DFT results

Task: estimate the LAK on r2SCAN geometries result for an O atom (bonded to 1 In, 1 Ga and 2 Zn; to 1 In, 1 Ga and 1 Zn without the defect; 3.66 Å from the defect) at interstitial H (charge -1; as a hydroxyl; nearest metals Zn at 2.5 Å, Zn at 2.5 Å, Zn at 3.2 Å, Ga at 3.6 Å and In at 3.6 Å) in underdense amorphous InGaZnO4 of density 4.75 g/cm³ (remark: such values missed their lab check; a learned potential made the glass; metals trap two of the electrons, and in HSE06 such forms are almost never as stable as charge +1; the sign means little, as η is near 1).
Answer: quadrupole coupling C_Q of ¹⁷O -3.84 MHz

Q: What does r2SCAN+rVV10 give for the reaction Hf(NMe2)4 → C8H23HfN4* + H* (by C-H scission; Hf(NMe2)4 = tetrakis(dimethylamido)hafnium) at a full inhibitor layer of 3-hexyne (bound by hexyne → C6H9* + ½ H2; 3.0 per nm²) on clean platinum (111) surface (1.67 nm² cell) (remark: not checked against measurements)?
A: The transition-state energy (relative to the separated reactants) is 0.62 eV, the activation barrier (from the adsorbed state) is 1.41 eV and the shift of the transition-state energy by the inhibitor (inhibited less uninhibited surface, each at its best site) is 4.15 eV.

Task: estimate the a collision-limit estimate on ωB97M-V//PBE0-D3(BJ) with Lindemann falloff result for the gas-phase reaction AlH2(CH3CH(CH3)O) → AlH2(CH3CHO) + CH3 (remark: not checked against measurements).
Answer: log10 of an upper bound on the rate constant in s⁻¹ (300 °C, in 100 Pa of N2) -12.9

Task: estimate the r2SCAN-D4//ωB97X-D3(BJ) result for the gas-phase ligand exchange Ru(C2H5)Cp(CO)2 + SiH3N(CH3)2 → Ru(N(CH3)2)Cp(CO)2 + SiH3CH2CH3 (remark: not checked against measurements; part of the path wasn't followed, so the barrier may be higher).
Answer: transition-state enthalpy at 298 K (relative to the separated reactants, singlet path) 227.1 kJ/mol

Q: What does r²SCAN give for the vacancy-nitrogen pair (V(Al)–N(O)) in theta-aluminum oxide (charge +3, at a 3-fold site of O, Cs symmetry, atom: the defect's N, with 3 O as neighbours)?
A: The on-site force constant (stiffest axis, with all other atoms held) is 49.5 eV/Å², the on-site force constant (middle axis, with all other atoms held) is 41.6 eV/Å² and the on-site force constant (softest axis, with all other atoms held) is 17.5 eV/Å².

Q: What does DD-RSH-CAM give for silicon at an interstitial site (Si(i)) in tetragonal perovskite BTO (remark: the perfect host is probably unstable at 0 K)?
A: The distance from the Si atom to its nearest neighbour, O (charge +4) is 1.66 Å, the distance from the Si atom to its nearest neighbour, O (charge +3) is 1.66 Å and the distance from the Si atom to its nearest neighbour, O (charge +2) is 1.67 Å.

Q: What does ωB97M-V//ωB97X-D3(BJ) give for bond scission of BeCl⁺ in vacuum leading to separated Be⁺ and Cl (remark: not checked against measurements)?
A: The dissociation energy at 0 K is 4.38 eV.

Task: estimate the r²SCAN result for a freestanding [100]-oriented nanowire, 1.26 nm in diameter, of tungsten disilicide (I4/mmm, No. 139) (30 atoms per repeat, as W10Si20).
Answer: share of the bulk's bonds lost in the ideal cut (bonds of up to 3.13 Å) 21 % and share of undercoordinated atoms in the ideal cut 57 %

Q: What does rev-vdW-DF2 in Quantum ESPRESSO on VASP's geometries give for an antiparallel bilayer of BN midway between Ab Ba and Ab Cb stacking (sites lettered from the bottom, anions in capitals) (remark: not checked against measurements; sensitive to the choice of valence shells)?
A: The energy relative to Ab Ba stacking is 5.23 meV per unit cell.

Task: estimate the transition-state theory on ωB97M-V//r2SCAN+rVV10 result for the reaction Ru(tmm)(CO)3 → Ru(tmm)(CO)2* + CO (Ru(tmm)(CO)3 = tricarbonyl(trimethylenemethane)ruthenium) at a full inhibitor layer of trimethoxy(phenyl)silane (bound by SiPh(OMe)3 + H* → SiC8H11O2* + CH4O; 2.1 per nm²) on a-SiO2 with an OH site density of 4.1 sites/nm² (1.45 nm² cell, gas at 10 Pa) (remark: not checked against measurements; one patch of a glass that a learned potential made; the slab has a lower form; with estimated vibrations).
Answer: log10 of the rate constant of the reaction from the adsorbed state in s⁻¹ (250 °C) -8.5

Q: What does rev-vdW-DF2//r2SCAN+rVV10 give for the reaction H* + H* → H2(g) (recombinative desorption; both atoms leave one Si atom) with both atoms from the first of two neighbouring top atoms that aren't dimerised (SiH-H and GeH-H) on Si(001)-2x1:H (2.36 nm² cell) (remark: not checked against measurements; includes a rearrangement after desorption)?
A: The desorption energy of the gaseous product is -0.25 eV.

Q: What does HSE06 ΔSCF on r2SCAN geometries give for an O atom (of a hydroxyl; neighbours In at 2.18 Å (which has 6 O), In at 2.20 Å (5 O), Zn at 2.33 Å (5 O); H at 0.983 Å; 0.98 Å from the defect) at interstitial H (charge +1; as a hydroxyl; nearest metals In at 2.5 Å, In at 2.7 Å, Zn at 2.8 Å, In at 2.9 Å and In at 3.0 Å) in a-InGaZnO (In:Ga:Zn = 5:1:3) (remark: a learned potential made the glass; without the cell's charged background, about 0.2 eV higher per unit of positive charge)?
A: The core-level O 1s binding-energy shift (relative to its element's mean in the defect-free film) is 1.72 eV.

Task: estimate the transition-state theory on r2SCAN+rVV10 result for the reaction Hf-O + NH3 → Hf-NH2 + H-O of one molecule with one Hf-O bond in amorphous phase of HfSiO4 (at one 2.07 Å bond picked as typical, with the attacked Hf bonded to 6 O, and the leaving O to 1 Si and 2 Hf at angles of 100° and 141° to the bond) (remark: not checked against measurements; a learned potential made the glass; may be several orders of magnitude too high; the search is unsure in glasses with a metal; the attacked bond doesn't fully break; no tunnelling or back reaction).
Answer: log10 of the rate constant in s⁻¹ (once the molecule is beside the bond, 25 °C) -14.6 and log10 of the rate per bond in s⁻¹ (in equilibrium with the gas at 1 bar, 25 °C) -18.3

Task: estimate the ωB97M-V/SMD//B3LYP-D4 with no outer waters and a literature proton hydration energy result for the solution equilibrium H3PO2 ⇄ H2PO2⁻ + H⁺ (solvent: water) (ligand, in any protonation state: hypophosphite) (remark: this method missed its lab check; the method's mean absolute error on like measurements is 3.0 log units).
Answer: pKa at 25 °C 1.6 and standard Gibbs energy of reaction at 25 °C 9.3 kJ/mol

Q: What does r²SCAN give for hydrogen-doped In2O3 (Ia-3) with [H_O] = 1.9×10²¹ cm⁻³ (4.17% of that sublattice) (periodic array of neutral dopants, at the undoped r2SCAN lattice, no spin-orbit coupling) (remark: not checked against measurements)?
A: The Fermi level above the conduction band edge (undoped host with as many electrons in jellium) is 1.702 eV.

Task: estimate the HSE06 on r2SCAN+rVV10 geometries result for polar orthorhombic Hf0.5Zr0.5O2 (space group 29) with cation-site Ga at 18.8% and compensating O vacancies on 4.69% of the O sublattice (stress-free, one quasi-random Hf13Zr13Ga6O61 cell, uniform polarization reversal with oxygen crossing the cation planes, through Pbcm).
Answer: theoretical band gap (at the transition state) 4.80 eV

Q: What does one-shot HSE06 on r2SCAN+rVV10 orbitals and geometries give for a free-standing GeO2(101) thin film (rutile, P42/mnm, 5 cation layers) (bare) (remark: this method missed its lab check; the k-mesh can miss a band edge)?
A: The ionisation energy (from the bulk band edge, mean of both faces) is 8.68 eV.

Q: What does PBE0-D3(BJ)//ωB97X-D3(BJ) give for the gas-phase dissociative electron attachment e⁻ + SnMeCl3 → SnMeCl2⁻ + Cl (remark: not checked against measurements)?
A: The thermochemical threshold energy at 0 K is 0.71 eV.

Q: What does ωB97M-V//ωB97X-D3(BJ) give for the gas-phase dissociation MgEtCl⁻ → MgEt + Cl⁻ (remark: not checked against measurements)?
A: The dissociation energy at 0 K is 1.78 eV.

Task: estimate the r2SCAN+rVV10 result for monoclinic (P21/c) HfO2 with Y on 12.5% of the cation sites and Nb on 12.5% of the cation sites (stress-free, one quasi-random Hf24Y4Nb4O64 cell).
Answer: density 9.051 g/cm³ and effective polar phonon frequency 334 cm-1

Q: What does PBE0-D3(BJ)//ωB97X-D3(BJ) give for Cl atom elimination from GeCl2Br upon gas-phase electron capture to leave the GeClBr⁻ anion (remark: not checked against measurements)?
A: The thermochemical threshold energy at 0 K is 0.51 eV.

Task: estimate the ωB97M-V without VV10//ωB97X-D3(BJ) result for gaseous SiH2(NiPr2) (name: (diisopropylamido)dihydridosilicon) (remark: not checked against measurements).
Answer: mean static electronic polarizability 17.5 Å³

Q: What does r2SCAN-D4//ωB97X-D3(BJ) give for gaseous Ge(OH)(Me-amd) (name: (N,N'-dimethylacetamidinato)(hydroxo)germanium) (remark: not checked against measurements)?
A: The vertical ionization energy is 7.88 eV, the adiabatic ionization energy is 7.39 eV, the adiabatic electron affinity (the anion is rearranged) is 0.14 eV and the anion vertical detachment energy (the anion is rearranged) is 1.08 eV.

Task: estimate the rev-vdW-DF2 result for the reaction CH2C(CH)N* → CHC(CH)N* + H* on Mo(111).
Answer: C-H distance in the transition state (breaking bond) 1.62 Å, magnitude of the transition state's imaginary frequency (rigid slab) 1005 cm-1, net Bader charge on the adsorbate in the transition state -2.25 e and zero-point correction to the forward barrier -0.16 eV

Q: What does a mean-field microkinetic model on optB88-vdW//rev-vdW-DF2 (worse than guessing on published processes) give for thermal atomic layer deposition of MoSi2 from MoO2Cl2, followed by Si2Cl6 and then H2, on the Si-terminated (112) surface of tetragonal MoSi2 (doses: 10 Pa for 2 s then 100 Pa for 10 s then 100 Pa for 10 s, with 5 s purges) (remark: this model missed its lab check; some by-products' volatility is assumed; saturation is unsure, as dense layers rebuild the surface; no growth of MoSi2, with solid SiO2 favoured; that may be false, as this functional puts deposition too far uphill)?
A: The net Mo growth per cycle (100 °C) is 0.00 atoms/nm², the net Si growth per cycle (100 °C) is 0.00 atoms/nm², the net Mo growth per cycle (200 °C) is 0.00 atoms/nm² and the net Si growth per cycle (200 °C) is 0.00 atoms/nm².

Task: estimate the ωB97M-V/SMD//B3LYP-D4 result for HF-mediated Si–N bond scission in the SiCN model cluster Si(NH2)3-N(CH3)SiH3 in water (3 further explicit waters, etchant at 1 mol/L, associative path) (remark: this method missed its lab check; in ωB97M-V/SMD it lies below a neighboring minimum, so is no barrier from that side).
Answer: Gibbs energy of the second transition state relative to the separated reactants (H transfer, 25 °C) -3.8 kJ/mol

Task: estimate the CCSD(T)//ωB97X-D3(BJ) result for the gas-phase dissociative electron attachment e⁻ + SnCl → Sn + Cl⁻ (remark: not checked against measurements; an atom's spin-orbit lowering may be too small).
Answer: thermochemical threshold energy at 0 K 0.28 eV

Q: What does PBEsol give for In-doped wurtzite Al0.75Sc0.25N with In on 4.17% of cation sites (stress-free, one quasi-random Al34Sc12In2N48 cell) (remark: the same calculation in r2SCAN+rVV10 missed its lab check)?
A: The electromechanical coupling kt² is 15.7 %.

Q: What does HSE06 on r2SCAN+rVV10 geometries give for polar orthorhombic Hf0.5Zr0.5O2 (space group 29) with cation-site Zn at 6.25% and compensating O vacancies on 3.12% of the O sublattice (stress-free, one quasi-random Hf15Zr15Zn2O62 cell) (remark: not checked against measurements)?
A: The theoretical band gap (counting any defect levels) is 5.21 eV.

Q: What does r2SCAN+rVV10 give for Ge on Se's site in γ-InSe (R3m) (on the 3a site with 3 In neighbours at a mean 2.65 Å) (remark: this charge state isn't settled)?
A: The Bader charge of the Ge atom (defect charge 0) is -0.27 e.

Task: estimate the r2SCAN + defect scattering theory result for rhenium on a lattice site (Re(W)) in tungsten (Im-3m, No. 229) (remark: spin-orbit coupling would change it).
Answer: residual resistivity in the dilute limit 0.476 μΩ cm per at.%

Task: estimate the transition-state theory on rev-vdW-DF2//r2SCAN+rVV10 result for the reaction O-H* + Hf(MeCp)2Me2 → O-Hf(MeCp)Me2* + MeCpH (Hf(MeCp)2Me2 = dimethylbis(methylcyclopentadienyl)hafnium) at a full inhibitor layer of (dimethylamino)trimethylsilane (bound by SiMe3(NMe2) + H* → SiC3H9* + C2H7N; 2.5 per nm²) on a-HfO2 with an OH site density of 6.7 sites/nm² (1.19 nm² cell, gas at 10 Pa) (remark: not checked against measurements; from a constrained structure, not a true saddle; one patch of a glass that a learned potential made; with estimated vibrations).
Answer: log10 of the rate constant of the reaction from the adsorbed state in s⁻¹ (250 °C) -25.4